We ran r²SCAN on CrFeCo$_2$ in P4/mmm and found that its reflectivity at 450 nm is 69 %, its reflectivity at 550 nm is 66 %, its reflectivity at 633 nm is 63 % and its reflectivity at 650 nm is 63 %.

We ran r²SCAN on LaRh$_2$O$_6$ in P$\bar{3}$1m and found that its dE_g/dP is -0.8 meV/GPa, its calculated V(dE_g/dV) is 0.11 eV, its calculated dE_g^dir/d ln V is -0.13 eV, its relative change in magnetic moment per unit volumetric strain, (dM/M)/(dV/V) is 0.31 and its bulk modulus under hydrostatic loading is 144 GPa.

When VFe$_2$Rh$_3$ in Cmmm is calculated with r²SCAN, the net magnetization is 0.96 T and the P(E$_F$) is -43 %.

We ran r2SCAN+rVV10 on CuAsTe$_2$ in Pnma and found that its bulk/shear modulus ratio is 2.15, its v$_l$ is 3.21 km s⁻¹, its transverse elastic wave velocity v$_t$ is 1.72 km s⁻¹, its average elastic wave velocity v$_m$ is 1.92 km s⁻¹, its Debye temp. is 192 K and its κ$_{min}$ is 0.42 W/m-K.

We ran r²SCAN on Y$_2$Sc$_3$Pd$_4$Si$_6$ in Immm and found that its (ρλ)_max (worst transport axis) is 65.0 ×10⁻¹⁶ Ω m².

We ran r²SCAN on Sr$_2$AuGa$_2$ in C2/m and found that its Bader partial charge averaged over Sr sites is 1.36 e, its Bader partial charge averaged over Au sites is -1.27 e and its Bader partial charge averaged over Ga sites is -0.72 e.

We ran r²SCAN on La4CuAl in P21/m and found that its optical absorption per unit volume of a small spherical particle in water between 400 and 700 nm is 18 μm²/μm³ and its optical absorption per unit volume of a small spherical particle in water between 700 and 1350 nm is 3.8 μm²/μm³.

When Bi3PtO7 in C2221 is calculated with r²SCAN, the ΔE$_f$ is -1.05 eV/atom.

We ran r2SCAN+rVV10 on C$_8$H$_{11}$BO$_4$ in P$\bar{1}$ and found that its energy offset between the first and second valence bands is 0.01 eV.

We ran r²SCAN on Sr$_5$Ca$_2$Zn in Pbam and found that its ΔE$_f$ is -0.01 eV/atom.

We ran r²SCAN on TiCo$_4$Al$_3$ in I4/mmm and found that its Ti-3d N(E$_F$) per eV per Ti atom is 0.34, its Co-3d N(E$_F$) per eV per Co atom is 0.26 and its Al-3p N(E$_F$) per eV per Al atom is 0.12.

When K7CaY2B15O30 in R32 is calculated with r²SCAN, the 2p-projected electron count per O site in the occupied bands is 5.0 and the occupied O 2p band centre relative to the VBM is -2.49 eV.

When YRhAl4 in Cmcm is calculated with r²SCAN, the reflectivity at 450 nm is 56 %, the reflectivity at 550 nm is 56 %, the reflectivity at 633 nm is 60 % and the reflectivity at 650 nm is 60 %.

We ran r²SCAN on RhPd$_2$Sb$_4$ in C2/m and found that its shear elastic modulus is 44.7 GPa, its elastic modulus (E) is 118 GPa, its Poisson's ratio is 0.31, its D$_{calc}$ is 8.85 g/cc, its bulk modulus under hydrostatic loading is 105 GPa and its universal anisotropic index is 0.81.

We ran r²SCAN on Ba$_2$MgZn in P4/mmm and found that its real part of the dielectric function at 633 nm is -1.2 and its imaginary part of the dielectric constant at a wavelength of 633 nm is 15.

When C$_4$H$_{20}$MnN$_2$O$_{10}$S$_2$ in P$\bar{1}$ is calculated with HSE06, the calculated band gap is 5.93 eV.

We ran r2SCAN+rVV10 shifted to the HSE06 gap on C$_{12}$H$_{12}$N$_6$O$_2$ in P2$_1$/c and found that its direct absorption onset at α = 1 μm⁻¹ is 3.90 eV, its calculated absorption onset relative to the band gap is 0.00 eV, its direct absorption onset at α = 10 μm⁻¹ is 3.94 eV, its direct absorption coefficient at 589 nm is 0.00 per μm and its theoretical maximum power conversion efficiency of a 0.5 μm thick solar cell from direct absorption is 0.1 %.

We ran r²SCAN on Sr$_2$Au$_6$ZnSn in C2/m and found that its absolute value of the nuclear quadrupole coupling constant of zinc is 18.2 MHz, its maximum zinc nuclear quadrupole resonance (NQR) frequency is 5.34 MHz, its Sn-site V$_{zz}$ is -10.8 ×10²¹ V/m² and its η$_Q$(Sn) is 0.22.

When Mo$_2$Mn$_6$P$_3$ in Pmmn is calculated with r²SCAN, the Mo-4d N(E$_F$) per eV per Mo atom is 0.77, the Mn-3d N(E$_F$) per eV per Mn atom is 0.64 and the P-3p N(E$_F$) per eV per P atom is 0.12.

We ran r2SCAN+rVV10 on C$_{10}$H$_{16}$Cl$_2$Si$_2$ in P2$_1$/c and found that its C–H nearest-neighbor distance is 1.09 Å, its C–C nearest-neighbor distance is 1.39 Å, its Si–C nearest-neighbor distance is 1.85 Å and its Si–Cl nearest-neighbor distance is 2.10 Å.

We ran r²SCAN on Cu$_3$In$_2$(PO$_4$)$_4$ in P2$_1$/c and found that its electron effective mass m* is 14.00 m_0.

We ran r²SCAN on LaCeMn$_2$Sb$_2$O$_2$ in P4mm and found that its 5d-projected electron count per La site in the occupied bands is 1.4, its occupied La 5d band centre relative to the VBM is -4.59 eV, its 4f-projected electron count per La site in the occupied bands is 0.2, its occupied La 4f band centre relative to the VBM is -3.71 eV, its 5d-projected electron count per Ce site in the occupied bands is 1.4 and its occupied Ce 5d band centre relative to the VBM is -4.60 eV.

When KAgCr2O7 in Pnma is calculated with r²SCAN, the 3p-projected electron count per K site in the occupied bands is 6.0, the occupied K 3p band centre relative to the VBM is -11.69 eV, the 4d-projected electron count per Ag site in the occupied bands is 9.7, the occupied Ag 4d band centre relative to the VBM is -1.88 eV, the 3d-projected electron count per Cr site in the occupied bands is 3.9 and the occupied Cr 3d band centre relative to the VBM is -4.69 eV.

We ran r2SCAN+rVV10 on RbPb$_2$Br$_5$ in I4/mcm and found that its ab-plane effective electron mass is 0.36 m_0 and its c-axis electron effective mass is 15 m_0.

When Sr$_3$Rh$_3$Si$_2$ in Pnma is calculated with r²SCAN, the 4d-projected electron count per Rh site in the occupied bands is 8.7, the normalized first moment of the occupied Rh 4d projected density of states about E$_F$ is -2.21 eV, the 3p-projected electron count per Si site in the occupied bands is 3.1 and the normalized first moment of the occupied Si 3p projected density of states about E$_F$ is -3.00 eV.

When Ca$_2$Ni$_2$In in C2/c is calculated with r²SCAN, the average atomic basin volume of calcium from Bader analysis is 14.6 Å3, the average atomic basin volume of nickel from Bader analysis is 22.8 Å3 and the average atomic basin volume of indium from Bader analysis is 29.4 Å3.

We ran r²SCAN on NiTeS2 in R-3m and found that its N(E$_F$) is 0.47 per eV per atom.

When Zr$_2$NiPdAg$_2$In$_2$ in P$\bar{4}$m2 is calculated with r²SCAN, the In-site V$_{zz}$ is 1.04 ×10²¹ V/m², the η$_Q$(In) is 0.19, the absolute value of the nuclear quadrupole coupling constant of indium is 19.5 MHz and the maximum indium nuclear quadrupole resonance (NQR) frequency is 3.23 MHz.

When IrPt in R-3m is calculated with r²SCAN, the CIE L* is 90, the CIELAB a* is 0.00, the b* is 2 and the colour coordinate C* (CIELAB) is 2.

When Y$_4$AgAl in P4/mmm is calculated with r²SCAN, the 4d-projected electron count per Y site in the occupied bands is 2.1, the normalized first moment of the occupied Y 4d projected density of states about E$_F$ is -1.32 eV, the 4d-projected electron count per Ag site in the occupied bands is 9.7, the normalized first moment of the occupied Ag 4d projected density of states about E$_F$ is -5.19 eV, the 3p-projected electron count per Al site in the occupied bands is 2.3 and the normalized first moment of the occupied Al 3p projected density of states about E$_F$ is -1.84 eV.

When Pb$_2$(C$_2$O$_4$)Cl$_2$ in C2/m is calculated with r²SCAN, the bulk/shear modulus ratio is 1.89, the v$_l$ is 3.27 km s⁻¹, the transverse elastic wave velocity v$_t$ is 1.82 km s⁻¹, the average elastic wave velocity v$_m$ is 2.03 km s⁻¹, the Debye temp. is 237 K and the κ$_{min}$ is 0.59 W/m-K.

We ran r²SCAN on Hf3Ru4Al in R-3m and found that its calculated E$_g$ (with SOC) is 0.00 eV.